{"formula": "N_O defect near the interface between amorphous HfO₂ and the amorphous In₃GaZn₂O₈ beneath it", "case": "0.5 Å into the amorphous In3GaZn2O8 from interface 1, at a site bonded to 1 Ga + 1 Hf + 1 Zn", "xc": "HISS", "remark": "one site in one model; shallow levels aren't counted; includes a wider rearrangement of the stack; a more oxidized form may be more stable", "stable charge with the Fermi level at the VBM of amorphous In3GaZn2O8 [e]": 5, "stable charge with the Fermi level at the CBM of amorphous In3GaZn2O8 [e]": -1}